Simulation summary

compound & space group & case & functional & remark & expansion normal to the fault [Å] \\
\hline
hexagonal osmium & P6₃/mmc & growth-type intrinsic stacking fault (I1) on (0001) & DFT (r2SCAN) & rough & 0.04 \\